{"formula": "HfSeI (110) surface", "sg": "P42/mmc", "xc": "r²SCAN", "work function [eV]": 4.80}
{"formula": "barium copper zirconium sulfide (Ba2Cu2ZrS5)", "sg": "C2/m", "xc": "r²SCAN", "formation energy [eV per atom]": -1.68}
{"formula": "Sr-Mg-In compound SrMg3In2", "sg": "P6/mmm", "xc": "r2SCAN+rVV10", "volume [Å³ per atom]": 26.9}
{"formula": "V-phase Sc2AlSi2 (301) surface", "xc": "r²SCAN", "surface energy [J/m²]": 1.45}
{"formula": "Ti6CN2", "sg": "P42/mnm", "case": "dilute limit of Nb doping", "xc": "r²SCAN", "heat of solution of Nb [eV]": 0.41, "heat of solution of Nb at saturation [eV]": 0.41, "change of volume by one atom of Nb [Å³]": 2.1}
{"formula": "chalcopyrite BeSnAs2 (211) surface", "xc": "r2SCAN+rVV10", "surface energy [J/m²]": 1.02}
{"formula": "hexagonal YGaO3", "sg": "P63cm", "xc": "HSE", "volume [Å³ per atom]": 12.2}
{"formula": "calcium magnesium gold phosphide (Ca3Mg2Au2P4)", "sg": "P-3m1", "xc": "HSE", "theoretical band gap [eV]": 0.15}
{"formula": "AgZn2InPo4", "sg": "I-42m", "xc": "r2SCAN+rVV10", "share of the equilibrium shape on {001} [%]": 6.8}
{"formula": "Sr-Ag-Zn compound SrAg9Zn2", "sg": "I41/amd", "case": "(321) surface", "xc": "GGA-PBEsol", "surface energy [J/m²]": 0.99}
{"formula": "Ag7Cd4NiGe4S16", "sg": "P1", "xc": "r2SCANh", "volume [Å³ per atom]": 22.5}
{"formula": "CsBrO4", "sg": "I41/amd", "xc": "r2SCAN+rVV10", "depth of the self-trapped hole's level [eV]": 2.27, "hole self-trapping energy [eV]": 0.847}
{"formula": "M-GdTaO4", "xc": "HSE", "theoretical least direct gap [eV]": 5.91, "density [g/cm³]": 8.81, "energy above competing phases [meV/atom]": 7}
{"formula": "Zn16SbSe15", "sg": "Cm", "xc": "GGA-PBEsol", "net magnetic moment [μB per atom]": 0.00}
{"formula": "Pd-In compound Pd2In", "sg": "Pnma", "xc": "r²SCAN", "density [g/cm³]": 10.96, "energy above competing phases [meV/atom]": -10, "cohesive energy [eV/atom]": 4.09, "states at Fermi level [per eV per atom]": 0.40}
{"formula": "Nb-Ga compound Nb3Ga2", "sg": "P4/mbm", "case": "dilute limit of Zn doping", "xc": "r²SCAN", "heat of solution of Zn on Nb's site [eV]": 0.65, "heat of solution of Zn on Nb's site at saturation [eV]": 0.85, "change of volume by one atom of Zn on Nb's site [Å³]": -1.7, "binding energy of Zn on Nb's site with a vacancy [eV]": 0.66}
{"formula": "Mo-Pd compound MoPd2", "sg": "Immm", "case": "(015) surface", "xc": "r²SCAN", "surface energy [J/m²]": 2.35}
{"formula": "platinum nitride (PtN2)", "sg": "Pa-3", "case": "Ni at the Pt position (Ni_Pt)", "xc": "the study of a defect (r2SCAN, against HSE06's band edges)", "defect's formation energy in mid-gap, under the growth that favours it [eV]": 0.38}
{"formula": "kochkarite (PbBi4Te7)", "sg": "P-3m1", "xc": "HSE06+D3", "net magnetic moment [μB per atom]": 0.00}
{"formula": "Cs16BrF15 (110) surface", "sg": "Fm-3m", "xc": "r²SCAN", "remark": "perhaps lowered by a distortion", "surface energy [J/m²]": 0.13}
{"formula": "CuSe6Br2", "sg": "P-1", "xc": "r²SCAN", "shear modulus [GPa]": 9, "Young's modulus [GPa]": 21}
{"formula": "Y8WSi7O28", "sg": "Cm", "xc": "r2SCAN0", "remark": "the magnetic order is undecided", "largest atomic moment [μB]": 0.76, "magnetisation [T]": 0.04}
{"formula": "Pr-Pt-Ga compound Pr2Pt6Ga", "sg": "C2/m", "xc": "r²SCAN", "formation energy [eV per atom]": -1.00}
{"formula": "cesium strontium bromide (Cs4SrBr6)", "sg": "R-3c", "case": "(21-31) surface", "xc": "r2SCAN+rVV10", "surface energy [J/m²]": 0.25}
{"formula": "strontium gallium oxide (Sr2Ga2O5)", "sg": "Ima2", "xc": "r2SCAN+rVV10", "shear modulus [GPa]": 58, "Young's modulus [GPa]": 153}
{"formula": "Ti2GeSi3", "sg": "Pmmn", "case": "interstitial Cl", "xc": "r²SCAN", "remark": "with the framework broken", "binding energy of one added Cl atom [eV]": -4.65}
{"formula": "sodium tin vanadium oxide (NaSn2VO6)", "sg": "P21/c", "xc": "r2SCAN+U", "volume [Å³ per atom]": 13.0}
{"formula": "silver mercury selenide (AgHgSe)", "sg": "C2/m", "xc": "r²SCAN", "net magnetic moment [μB per atom]": 0.00}
{"formula": "rubidium molybdenum oxide (Rb2Mo3O10)", "sg": "C2/c", "xc": "derived from HSE06, and from the study of self-trapping (r2SCAN, with the carrier's self-interaction removed), with any spin-orbit correction", "theoretical band gap, with any spin-orbit shift, less the depth of the self-trapped electron's level [eV]": 3.26}
{"formula": "Ti3VGa2N2", "sg": "P3m1", "case": "(10-10) surface", "xc": "r²SCAN", "adsorption energy of F by r2SCAN [eV]": -1.982}
{"formula": "Y4TiN5", "sg": "I4", "xc": "r²SCAN", "density [g/cm³]": 5.75, "energy above competing phases [meV/atom]": 92, "cohesive energy [eV/atom]": 6.38, "states at Fermi level [per eV per atom]": 0.17}
{"formula": "ordered CdSe0.5S0.5", "sg": "P3m1", "case": "neutral vacancy on the Se sublattice (V_Se)", "xc": "r2SCAN+rVV10", "change of the net moment by a vacancy [μB]": 0.00}